* CaTa$_4$N$_6$ in Cmcm: r²SCAN ω$_p$ 2.83 eV, v$_F$,rms 4.79 ×10⁵ m/s, ρ$_{0λ}$ product 31.2 ×10⁻¹⁶ Ω m², minimum plasma frequency 0.92 eV, maximum plasma frequency 4.15 eV, resistivity–mean free path product along the best axis 15.9 ×10⁻¹⁶ Ω m²
* CaNiGa$_3$ in Cmcm: r²SCAN ω$_p$ 4.15 eV, v$_F$,rms 6.50 ×10⁵ m/s, ρ$_{0λ}$ product 19.5 ×10⁻¹⁶ Ω m², minimum plasma frequency 3.97 eV, maximum plasma frequency 4.40 eV, resistivity–mean free path product along the best axis 18.4 ×10⁻¹⁶ Ω m²
* SrCa$_2$Ga in Cmcm: r²SCAN ω$_p$ 1.39 eV, v$_F$,rms 2.69 ×10⁵ m/s, ρ$_{0λ}$ product 76.0 ×10⁻¹⁶ Ω m², minimum plasma frequency 1.24 eV, maximum plasma frequency 1.46 eV, resistivity–mean free path product along the best axis 72.5 ×10⁻¹⁶ Ω m²
* Pd$_{12}$Bi$_3$Sb in P4/mmm: r²SCAN ω$_p$ 4.04 eV, v$_F$,rms 3.30 ×10⁵ m/s, ρ$_{0λ}$ product 11.9 ×10⁻¹⁶ Ω m², minimum plasma frequency 3.77 eV, maximum plasma frequency 4.17 eV, resistivity–mean free path product along the best axis 11.1 ×10⁻¹⁶ Ω m²
* Pa$_2$AsN$_2$ in P-3m1: r²SCAN ω$_p$ 1.07 eV, v$_F$,rms 1.56 ×10⁵ m/s, ρ$_{0λ}$ product 70.6 ×10⁻¹⁶ Ω m², minimum plasma frequency 0.82 eV, maximum plasma frequency 1.45 eV, resistivity–mean free path product along the best axis 40.0 ×10⁻¹⁶ Ω m²
* SrAu2Ga in R-3m: r²SCAN ω$_p$ 6.42 eV, v$_F$,rms 9.69 ×10⁵ m/s, ρ$_{0λ}$ product 12.4 ×10⁻¹⁶ Ω m², minimum plasma frequency 2.81 eV, maximum plasma frequency 7.60 eV, resistivity–mean free path product along the best axis 9.04 ×10⁻¹⁶ Ω m²
* Fe$_3$Ni$_{12}$Ga in P4/mmm: r²SCAN ω$_p$ 5.16 eV, v$_F$,rms 4.65 ×10⁵ m/s, ρ$_{0λ}$ product 11.1 ×10⁻¹⁶ Ω m², minimum plasma frequency 4.82 eV, maximum plasma frequency 5.31 eV, resistivity–mean free path product along the best axis 10.2 ×10⁻¹⁶ Ω m²
* ScZrCu2 in P4/mmm: r²SCAN ω$_p$ 3.75 eV, v$_F$,rms 3.78 ×10⁵ m/s, ρ$_{0λ}$ product 14.1 ×10⁻¹⁶ Ω m², minimum plasma frequency 3.03 eV, maximum plasma frequency 4.06 eV, resistivity–mean free path product along the best axis 11.8 ×10⁻¹⁶ Ω m²